Simulation summary

Compound & Space group & System & lab value & Method & Remark & Result \\
\hline
CrNi4 & I4/m & - & - & mBEEF & - & DOS near EF (about ±0.4 eV) 1.278 states/eV per atom \\
CaMgGa3 & I-4m2 & - & - & r2SCAN meta-GGA & - & a-axis length 4.255 Å; c 11.38 Å; crystal density 4.408 g cm⁻³; average nearest-neighbour interatomic distance 2.702 Å \\
V3S2 & I4/mmm & - & - & HSE06+D3(BJ) & doubtful: it relaxed to a cell whose proportions differ from the given one's by over 8% & calculated bandgap energy 0.0 eV \\
Ca2InO3F & P4/nmm & - & - & GGA-PBEsol & - & frequency of the lowest Γ-point optical mode (negative values denote imaginary frequencies) -157.6 cm^-1; mean high-frequency relative permittivity 3.589; static refractive index n(0) averaged over directions 1.895; ne − no -0.043 \\
TaRh & Cmcm & - & - & GGA-PBEsol & - & ΔHf -0.4 eV/atom \\
NaAgCdGeSe4 & I-4 & uniaxially strained by +1% along [100] & - & GW (G0W0 from HSE06) & - & calculated bandgap energy 2.2 eV \\
ZnO & F-43m & - & ZnO (wurtzite, P63mc): bulk modulus = 142.56 GPa (single crystal, 298 K, adiabatic, Hill average, ultrasonic pulse) & DFT-LDA & - & bulk modulus K 163 GPa \\
Pd & - & biaxial ε∥ = -0.8%, (110) plane & unstrained Pd (fcc, Fm-3m): resistivity = 10.8 μΩ cm (273 K) & GGA-PBEsol & - & room-temperature resistivity 8 μΩ·cm \\
ordered Cd0.5Hg0.5S & I-42d & biaxial ε∥ = +0.5%, (100) plane & - & r²SCAN-L & - & strain energy Es 0.097 meV atom⁻¹; mean in-plane normal stress in the tension-positive convention 0.187 GPa \\
ordered Rb0.5K1.5NaP & P3m1 & using the RbK3Na2As2 cell parameters & - & HSE06 hybrid DFT & without LO-TO splitting & top zone-centre optical mode 173 cm^-1 \\
SrBeSbH & P3m1 & uniaxially strained by -1.5% along [0001] & - & HSE06 hybrid DFT & - & average volume per atom 19 Å^3/atom \\
V3P & Pm-3n & - & - & PET-MAD-S 1.6 (machine-learned potential) & - & G_Hill 107.3 GPa; E_VRH 268.9 GPa; elastic tensor component C11 343.5 GPa; elastic tensor component C12 101.2 GPa; elastic tensor component C44 98.91 GPa; VRH Poisson's ratio 0.254 \\
SrAgP & P-6m2 & - & - & MS-PBEl & - & ΔHf -0.7 eV/atom \\
CrP & I4_1md & - & - & CHGNet 0.3.0 (machine-learned potential) & without LO-TO splitting & top zone-centre optical mode 338 cm^-1 \\
Ga4AlN4As & I-4m2 & - & - & GGA-PBEsol & - & Debye temperature from elastic constants 497.4 K \\
ordered Mg0.25Hg0.5Zn0.25Te0.75S0.25 & Cm & - & - & GGA-PBEsol & - & average volume per atom 30 Å^3/atom \\